DFT results

crystal, space group, case, functional, result
Sr₂Pd₂Bi₃, "C2/m, #12", -, v2-sregTM, density of states within about 0.2 eV of the Fermi level 0.505 states/eV per atom
LuCu₂Si₂, "I4/mmm, #139", -, r2SCAN+SOC, density of states within about 0.2 eV of the Fermi level 0.192 states/eV per atom
ReGa₃(100), "P4₂/mnm, #136", slab thickness = 9.7 Å, DFT-PBEsol, density of states within about 0.2 eV of the Fermi level 0.487 states/eV per atom
Hf2CSn, R3m, "(11-20) surface, 9.9 Å film", HSEsol, density of states within about 0.2 eV of the Fermi level 0.425 states/eV per atom
SrCu, -, "thin (112̄0)-oriented layer, approximately 8 Å thick", DFT (LDA), density of states within about 0.2 eV of the Fermi level 0.529 states/eV per atom
Sc₂FePt(110), "P4/mmm, #123", slab thickness = 6.7 Å, DFT-r2SCAN, density of states within about 0.2 eV of the Fermi level 0.798 states/eV per atom; spin polarisation near the Fermi level -16.86 %; largest spin moment on one atom 2.680 μB
MnPd₂Sn(110), "Fm3̄m, #225", slab thickness = 8.9 Å, DFT-PBEsol, density of states within about 0.2 eV of the Fermi level 0.521 states/eV per atom; largest spin moment on one atom 4.182 μB
La4Zn2In, R-3m, "(0001) surface, 8.4 Å film", DFT-HSE06, density of states within about 0.2 eV of the Fermi level 1.211 states/eV per atom
ordered Ta₂Ge₀.₅Si₀.₅(101), "P4/mcc, #124", slab thickness = 3.9 Å, r2SCAN+SOC, density of states within about 0.2 eV of the Fermi level 0.779 states/eV per atom
ZrCu₂Zn(110), "Fm3̄m, #225", slab thickness = 6.5 Å, r2SCAN+D3(BJ), density of states within about 0.2 eV of the Fermi level 0.629 states/eV per atom
Ir₂CoZn, "P4mm, #99", -, BEEF-vdW, density of states within about 0.2 eV of the Fermi level 0.874 states/eV per atom; mean Fermi velocity 3.260 10⁵ m/s; spin polarisation near the Fermi level -4.21 %; largest spin moment on one atom 1.163 μB
Hf₂Zr₃Rh₃(010), "Immm, #71", slab thickness = 11.7 Å, DFT-HSE06, density of states within about 0.2 eV of the Fermi level 0.628 states/eV per atom